First-principles data

| Compound | Symmetry | Case | Method | Remark | Result |
|---|---|---|---|---|---|
| CuAl2-type Cr2B | - | (100) face, film 10.2 angstroms in thickness | DFT-r2SCAN | doubtful | surface energy 3.62 J/m² |
| CoAuCu4Sn6 | P-3m1 | (10-10) face, film 3.5 angstroms in thickness | DFT-r2SCAN | doubtful | largest spin moment on one atom 1.620 μB |
| CrO2F2 | P2_1/c | Se_O (site 1 of 2), 1 out of 16 | SCAN+rVV10 | doubtful: it includes the strain energy of another functional's geometry | substitution energy 2.28 eV |
| BaPdAs | - | (11-20) film, about 9 Å thick | PBEsol+DMFT | - | largest lasting moment of a d shell in the paramagnet 0.029 μB; largest instantaneous moment of a d shell 0.658 μB; mass enhancement of the quasiparticles 1.007 |
| α-YC2 | - | Ta_Y, 1 out of 8 | LDA+U+SOC | - | density of states within about 0.4 eV of the Fermi level 0.259 states/eV per atom |
| Ca2ZrPd9 | P4/mmm | neutral V_Pd (site 3 of 4), supercell size: 24 atoms | HSE12s | - | density of states within about 0.4 eV of the Fermi level 0.261 states/eV per atom |
| La3FeAu | C2/m | (010) face, film 5.7 angstroms in thickness | HISS | - | work function 2.53 eV |
| Ga6SbAs5 | P31m | (10-10) surface, 18.2 Å film | PET-MAD-S 1.6 (machine-learned potential) | - | surface energy 0.59 J/m² |
| Nb5Mo4Ru | P4/mmm | (110) face, film 4.5 angstroms in thickness | DFT-r2SCAN | - | surface energy 2.69 J/m² |
| MgCuP | P63mc | (10-10) surface, 13.7 Å film | DFT-PBEsol | - | work function 4.58 eV |
| KAuC2 | P4/mmm | (110) face, film 12.0 angstroms in thickness | DFT-HSE06 | - | calculated smallest direct gap 2.926 eV |
| BaCu2Si | C2/m | - | SevenNet-l3i5 (machine-learned potential) | - | elastic constant C44 10.21 GPa; Poisson's ratio (Hill average) 0.329; longitudinal speed of sound in a polycrystal 3.995 km/s; transverse speed of sound in a polycrystal 2.017 km/s; elastic Debye temperature 241.7 K |
| CoPt4Ni4 | I4/mmm | (100) surface, 7.9 Å film | PBEsol+DMFT | - | largest lasting moment of a d shell in the paramagnet 1.692 μB; largest instantaneous moment of a d shell 1.956 μB |
| Pt3Cu4Sn | P-1 | - | DFT-r2SCAN | - | density of states within about 0.4 eV of the Fermi level 0.322 states/eV per atom |
| AgZnPO4 | I-4 | - | GW (G₀W₀@r²SCAN) | - | calculated band gap 4.42 eV |
| LiLa2FeO6 | R-3 | Ag substituting for Li, 1 in 4 | DFT-PBEsol | not the ground state | substitution energy 4.40 eV |